DFT results

Compound & Space group & Case & Functional & Remark & Magnetic moment [μB/atom] \\
\hline
Mn6Bi2P & P-62m & spins ferromagnetic & DFT-r2SCAN & doubtful: it relaxed to a cell whose proportions differ from the given one's by over 8% & 2.34 \\
S6 Sn1 Ta1 V1 & P$\bar{3}$1c & - & DFT (LDA) & - & 0.09 \\
Al6 Mn1 Sn2 & P$\bar{6}$2m & - & r2SCAN+rVV10 & - & 0.08 \\
Mn3Ni & P-4m2 & on the lattice of Mn3Rh & DFT-PBEsol & - & 0.00 \\
Cr1 Cu1 Ga2 Ir2 Ti2 & P$\bar{4}$m2 & +1% uniaxial strain along [100] & DFT-r2SCAN & - & 0.22 \\
Ni2SiO4 & Fd-3m & -1% uniaxial strain along [111] & DFT-PBEsol & - & 0.57 \\
VAu6Ni & P4/mmm & - & AM05 & - & 0.00 \\
Cd5 Sc4 Ti1 & P4/mmm & - & PBEsol+SOC & - & 0.12 \\
Co1 Nb6 Pt1 & Pm$\bar{3}$ & - & SCAN & - & 0.11 \\
Al1 Co1 S7 Y3 & P6$_3$ & - & DFT-PBEsol & - & 0.08 \\
Hf3VCo4 & P4/mmm & +2% biaxial strain in the (001) plane & DFT-HSE06 & - & 0.64 \\
CoCuO4 & I41md & - & SCAN+rVV10 & - & 0.46 \\
Ga5 Ru1 U1 & P4/mmm & - & TM & not the ground state & 0.26 \\
In5 La1 Mn1 & P4/mmm & - & r2SCAN+SOC & doubtful: the run may have ended in a false, metastable or unconverged electronic or spin state & 0.47 \\
BaCoC2O6 & R-3m & - & DFT-PBEsol & - & 0.30 \\
Ag1 Au3 Cr2 Pt2 & Fmmm & - & rVV10 & - & 1.02 \\
Al4 Co2 Sc3 & P$\bar{6}$ & spins ferromagnetic & DFT (LDA) & - & 0.04 \\
HfTiAu2 & C2/m & +1.2% uniaxial strain along [100] & HISS & - & 0.41 \\
Co1 Fe2 Mn1 & P4/mmm & +1.5% uniaxial strain along [001] & WC & - & 1.84 \\
Al1 Mn3 Ta2 & Cmmm & - & MS-B86bl & - & 0.32 \\
Co3 Sc2 Zr1 & P4/mmm & - & DFT (LDA) & doubtful & 0.00 \\
Co2 Ni1 Ru2 & I4mm & - & MGGAC & doubtful & 1.00 \\
Fe2 Ga1 Pd8 & C2/m & - & vdW-DF & - & 0.71 \\
Cu2Co3 & Fmmm & at 5 GPa & DFT-r2SCAN & - & 1.10 \\